DFT-r2SCAN gives β-Ga2O3 (C2/m) with Ti on 1.67% of the Ga sites (6.3×10²⁰ cm⁻³) (periodic array of neutral dopants, site beside 6 O, at the undoped r2SCAN lattice, no spin-orbit coupling) (remark: not checked against measurements; dopant states pin the Fermi level, so the carrier count is an estimate) an average energy of the lowest minority-spin Ti d-like level in the conduction band referenced to the VBM of 4.95 eV, a lowest minority-spin conduction-band Ti d level, bottom relative to E_VBM of 4.76 eV, an E_top − E_VBM of the lowest minority-spin Ti d resonance in the conduction band of 5.07 eV, an occupancy of the lowest-energy minority-spin Ti d-like state in the CB of 0.0 % and a Ti site-projected fraction of the lowest minority-channel Ti d-like CB state of 72 %.